crystal, space group, theory, remark, formation energy [eV/atom]
WCo4Al5, P4/mmm, AM05, doubtful: it includes the strain energy of another functional's geometry, -0.47
Al3B5N8, No. 187, r2SCAN+D3(BJ), doubtful, -0.62